Simulation summary

At the rev-vdW-DF2 level, CHCHC adsorbed on Al-terminated Ni2Al3(10-11) shows a nearest-neighbour C_ads–Al_surf distance of 1.96 angstrom, a longest C-C bond length in the adsorbate of 1.49 angstrom and a longest intra-adsorbate C-H bond length of 1.10 angstrom. According to r²SCAN, Al/V co-substituted Pca2₁ ZrO2 (Al on 3.12% of cation sites, V on 3.12% of cation sites) (zero stress, one Zr30AlVO64 special quasirandom structure (SQS)) (remark: not checked against measurements) has a Hill-averaged bulk modulus of 183 GPa and a shear modulus G (VRH) of 90 GPa. At the r²SCAN+rVV10//rev-vdW-DF2 level, the reaction NiCp(NO)* → Ni(Cp)* + NO* on Ni/Si-terminated NiSi(111) precovered with 2.6 Si per nm² (1.16 nm² cell) (remark: the same calculation in rev-vdW-DF2 missed its lab check on clean surfaces' barriers; an adsorbed state may be short-lived) shows an Ea from the adsorbed reactant of 0.22 eV. At the r²SCAN level, an O atom (bonded to 1 In and 3 Zn; 2.90 Å from the defect) at an O vacancy (charge +2; the missing O was bonded to 1 In and 3 Zn; nearest metals Zn at 2.1 Å, Zn at 2.1 Å, In at 2.5 Å, Zn at 2.8 Å and In at 3.3 Å) in a-InZnO (In:Zn = 1:3) (remark: such values missed their lab check; a learned potential made the glass) shows a ¹⁷O quadrupolar coupling constant C_Q of -1.87 MHz and an electric field gradient asymmetry parameter of 0.62. At the r²SCAN on rescaled PBEsol geometries level, a freestanding [111]-oriented nanowire, 1.47 nm in diameter, of CoAl (space group Pm-3m) (74 atoms per unit cell, composition Al37Co37, T = 300 K, transport along the wire axis) (remark: not checked against measurements; functionals differ widely on its moments; the k-mesh may miscount a channel) shows a G_ball of 10.4 G₀, a conductance per unit cross-section in the ballistic limit of 0.475 ×10¹⁵ S/m², a conductance per unit cross section relative to bulk in the ballistic limit of 1.25, a σ/σ_bulk (same constant τ) of 0.877 and a majority-spin ballistic conductance fraction G_maj/(G_maj + G_min) of 52 %. According to LAK on r²SCAN geometries, an O atom (bonded to 2 Ga and 1 Zn at 1.84 to 2.04 Å) in amorphous In-Ga-Zn oxide (In:Ga:Zn = 1:3:6) (defect-free, quenched sample 6) (remark: such values missed their lab check; a learned potential made the glass) has a ¹⁷O quadrupolar coupling constant C_Q of 4.39 MHz. According to r²SCAN, an excess helium atom in a-TiN (in one cell, at the highest saddle of the easiest endless path, with nearby atoms Ti 1.86, Ti 1.91, Ti 2.22, Ti 2.27 Å away) (remark: a learned potential made the glass) has a Bader charge on He of -0.14 e, an approximate partial volume of He of 5.5 Å³ and a largest shift in a host atom's position (one titanium atom) of 0.27 angstrom. At the r²SCAN level, a Ga atom (bonded to 4 O; 3.35 Å from the defect) at interstitial H (charge -1; as H on metal; nearest metals Ga at 1.6 Å, In at 1.9 Å, Ga at 2.9 Å, In at 3.3 Å and Ga at 3.4 Å) in amorphous In-Ga-Zn oxide (In:Ga:Zn = 2:3:1) (remark: not checked against measurements; a learned potential made the glass; usually not the lowest form at this charge; includes a lasting rearrangement of the glass; without the cell's charged background, about 0.2 eV higher per unit of positive charge; with the core hole its sign may differ) shows an initial-state Ga 1s binding energy relative to the average for gallium in the defect-free film of -0.23 eV and a ΔEB(Ga 1s, initial state) with respect to the same site in the defect-free cell of 0.09 eV. At the LAK with a full core hole on r²SCAN geometries level, an O atom (neighbours Ga at 1.89 Å (which has 5 O), Ga at 1.90 Å (5 O), Zn at 1.90 Å (5 O)) in a-GaZnO (Ga:Zn = 5:1) (melt-quench model no. 2, without defects, 1 eV smearing, energy calibration from the experimental ZnO peak position) (remark: not checked against measurements; a learned potential made the glass) shows an absolute height of the 1st of 3 peaks in the oxygen K-edge absorption spectrum of 1.13 Mb, an O K-edge XAS peak cross-section (peak 2 of 3) of 0.57 Mb and an O K-edge XANES intensity at the top of peak 3 of 3 (as a cross section) of 0.85 Mb. According to PW6B95-D3(BJ)//ωB97X-D3(BJ), the gas-phase protolysis Ru(MeCp)2 + HI → Ru(MeCp)I + MeCpH (MeCpH: 1-methylcyclopentadiene) (remark: the same calculation in ωB97M-V missed its lab check on transition metals' reaction enthalpies) has a heat of reaction ΔH at 298 K of 169.2 kJ mol⁻¹. At the r²SCAN ΔSCF on r²SCAN+rVV10 geometries level, a Hf atom (in C7H12HfNO; bonded to N, O and 5 C, and to 2 O of the surface) of the adsorbed product of the step O-Hf(C5H5)(NMe2)2* + H2O → O-Hf(C5H5)(NMe2)(OH)* + HNMe2 (earlier: HfCp(NMe2)3 binds at O-H and loses NMe2 as HNMe2) on amorphous HfO2 with 6.7 OH per nm² (coverage 0.84 per nm²) (remark: its lab check passed, but had no case like this; one small patch, and a learned potential made the glass; the product may have lower forms; less sure for a transition metal in a compound) shows a Hf 4f7/2 chemical shift referenced to the substrate's own Hf 4f7/2 line of -0.13 eV, a Hf 4f7/2 initial-state shift vs. the substrate line of -0.21 eV and a Hf 4f7/2 final-state shift vs. the substrate line of 0.08 eV. According to RPBE//rev-vdW-DF2, P adatom layer on RuAl(110) terminated by both Al and Ru atoms (slab cell with a surface area of 1.01 nm²) (remark: not checked against measurements) has a mean formation energy per adsorbate at 13.8 per nm², against PH3(g) and H2(g) of -0.69 eV and a mean formation energy per adsorbate at 15.8 per nm², against PH3(g) and H2(g) of -0.49 eV. At the DD-RSH-CAM level, Ni on Al's site in GaAl3P4 (space group P-43m) (an ordered alloy) (remark: this method missed its lab check on levels) shows a 0–0 transition energy for electron capture starting from charge state 0 of 2.18 eV, a lattice reorganization energy λ (e⁻ capture, initial q = 0) of 0.17 eV, a mean energy of the phonons coupled to electron capture by a center of charge 0 of 40 meV, a lower-bound estimate of the Huang–Rhys parameter S for electron trapping in charge state 0 of 4.2, a classical electron capture barrier ΔEb (initial charge 0) of 5.90 eV and a peak photon energy emitted if electron capture by the 0 charge state is radiative of 2.01 eV. At the LAK on r²SCAN geometries level, an O atom (bonded to 2 In and 1 Ga; 3.67 Å from the defect) at an O vacancy holding one H (charge -1; as H on metal; the missing O was bonded to 3 In and 1 Ga; nearest metals In at 1.9 Å, In at 2.0 Å, Ga at 2.1 Å, In at 2.7 Å and Ga at 3.7 Å) in a-InGaO (In:Ga = 3:1) (remark: such values missed their lab check; a learned potential made the glass; it may ionize in a larger cell; metals trap two of the electrons, and in HSE06 such forms are almost never as stable as charge +1) shows a ¹⁷O quadrupolar coupling constant C_Q of 3.03 MHz. According to HISS, a Si dangling bond back-bonded to two C and one O near the SiO2/3C-SiC(001) interface (0.8 Å into the 3C-SiC from interface 1, total charge 0, reaction: Si• + H2 → Si-H + H) (remark: one path at one site in one model; may include a change elsewhere in the stack; the products have a lower arrangement; the same calculation in HSE06 missed its lab check) has a back-reaction barrier, Eb,rev of 0.11 eV. At the GGA-PBEsol level, a single Ag adatom on Au(111) under 1.5% of biaxial tension (remark: not checked against measurements) shows an activation energy for adatom hopping along the easiest direction of 0.105 eV.